{"formula": "Ni2Se3", "sg": "P-31c", "xc": "r2SCAN", "transport spin polarisation Pt (negative for minority spin) [%]": 2, "lowest plasma frequency ωp along any direction [eV]": 2.25, "free-carrier plasma frequency along the direction where it is highest [eV]": 3.02, "ρ × λ [10⁻¹⁶ Ω m²]": 28.4, "best-axis resistivity scaling figure of merit ρ0 × λ [10⁻¹⁶ Ω m²]": 21.2, "resistivity × electron MFP, worst axis [10⁻¹⁶ Ω m²]": 34.2}
{"formula": "AuTl2Sn3", "sg": "Cm", "xc": "r2SCAN", "transport spin polarisation Pt (negative for minority spin) [%]": 0.00, "lowest plasma frequency ωp along any direction [eV]": 3.71, "free-carrier plasma frequency along the direction where it is highest [eV]": 4.91, "ρ × λ [10⁻¹⁶ Ω m²]": 20.2, "best-axis resistivity scaling figure of merit ρ0 × λ [10⁻¹⁶ Ω m²]": 17.1, "resistivity × electron MFP, worst axis [10⁻¹⁶ Ω m²]": 28.5}
{"formula": "Zr2NiCu", "sg": "P21/m", "xc": "r2SCAN", "transport spin polarisation Pt (negative for minority spin) [%]": 0.00, "lowest plasma frequency ωp along any direction [eV]": 2.23, "free-carrier plasma frequency along the direction where it is highest [eV]": 2.88, "ρ × λ [10⁻¹⁶ Ω m²]": 21.5, "best-axis resistivity scaling figure of merit ρ0 × λ [10⁻¹⁶ Ω m²]": 19.0, "resistivity × electron MFP, worst axis [10⁻¹⁶ Ω m²]": 28.5}
{"formula": "Tc2Si", "sg": "I4/mmm", "xc": "r2SCAN", "transport spin polarisation Pt (negative for minority spin) [%]": 0.00, "lowest plasma frequency ωp along any direction [eV]": 5.19, "free-carrier plasma frequency along the direction where it is highest [eV]": 6.62, "ρ × λ [10⁻¹⁶ Ω m²]": 8.8, "best-axis resistivity scaling figure of merit ρ0 × λ [10⁻¹⁶ Ω m²]": 7.9, "resistivity × electron MFP, worst axis [10⁻¹⁶ Ω m²]": 11.2}
{"formula": "In4PS8", "sg": "F-43m", "xc": "r2SCAN", "transport spin polarisation Pt (negative for minority spin) [%]": 0.00, "lowest plasma frequency ωp along any direction [eV]": 2.18, "free-carrier plasma frequency along the direction where it is highest [eV]": 2.18, "ρ × λ [10⁻¹⁶ Ω m²]": 62.4, "best-axis resistivity scaling figure of merit ρ0 × λ [10⁻¹⁶ Ω m²]": 62.4, "resistivity × electron MFP, worst axis [10⁻¹⁶ Ω m²]": 62.4}
{"formula": "Mo3B", "sg": "Cmcm", "xc": "r2SCAN", "transport spin polarisation Pt (negative for minority spin) [%]": 0.00, "lowest plasma frequency ωp along any direction [eV]": 3.84, "free-carrier plasma frequency along the direction where it is highest [eV]": 4.87, "ρ × λ [10⁻¹⁶ Ω m²]": 11.2, "best-axis resistivity scaling figure of merit ρ0 × λ [10⁻¹⁶ Ω m²]": 9.2, "resistivity × electron MFP, worst axis [10⁻¹⁶ Ω m²]": 14.3}
{"formula": "Nb12RhSn3", "sg": "Pmmm", "xc": "r2SCAN", "transport spin polarisation Pt (negative for minority spin) [%]": 0.00, "lowest plasma frequency ωp along any direction [eV]": 1.87, "free-carrier plasma frequency along the direction where it is highest [eV]": 2.39, "ρ × λ [10⁻¹⁶ Ω m²]": 22.4, "best-axis resistivity scaling figure of merit ρ0 × λ [10⁻¹⁶ Ω m²]": 19.4, "resistivity × electron MFP, worst axis [10⁻¹⁶ Ω m²]": 29.9}
{"formula": "BaAg8Al4", "sg": "I4/mmm", "xc": "r2SCAN", "transport spin polarisation Pt (negative for minority spin) [%]": 0.00, "lowest plasma frequency ωp along any direction [eV]": 4.54, "free-carrier plasma frequency along the direction where it is highest [eV]": 5.31, "ρ × λ [10⁻¹⁶ Ω m²]": 15.6, "best-axis resistivity scaling figure of merit ρ0 × λ [10⁻¹⁶ Ω m²]": 12.8, "resistivity × electron MFP, worst axis [10⁻¹⁶ Ω m²]": 17.5}